{"formula": "W2Mn3Si", "sg": "P63/mmc", "case": "-2.4% uniaxial strain along [0001]", "xc": "MACE-MPA-0 (machine-learned potential)", "total energy per atom referenced to zero strain [meV per atom]": 6.070, "stress along the uniaxial loading direction (positive for tension) [GPa]": -6.635}
{"formula": "KCu4S3", "sg": "P4/mmm", "xc": "PBE", "volume [Å3/atom]": 17.7}
{"formula": "Ru11Rh", "sg": "Pmm2", "xc": "PBE", "volume [Å3/atom]": 13.8}
{"formula": "Cd4Te3Se", "sg": "P-43m", "case": "+1% biaxial strain in the (111) plane, other dimensions held", "xc": "PBE", "total energy per atom referenced to zero strain [meV per atom]": 1.394, "average in-plane stress (σ_xx + σ_yy)/2 (tensile > 0) [GPa]": 0.835}